## rutile titanium dioxide, F-on-O substitution (FO), net spin 0 μB at charge +1 and 1 μB at charge 0
DD-r²SCAN results
remark: depends on the cell's size; from an extrapolated curve; such values missed their lab check
relaxation energy (charge 0, from the geometry of charge +1): 0.88 eV
Huang Rhys factor (charge 0, from the geometry of charge +1): 22

## cubic Y2O3 [Ia-3], Al on Y's site next to N on O's site, charge +3, on the Y site with 6 O at 2.25 to 2.33 Å, atom: N with 2 O at 1.48 to 1.51 Å, 1 Al at 1.91 Å and 2 Y at 2.65 to 2.88 Å, part of the defect
r2SCAN results
Bader charge of N (ground state): -0.44 e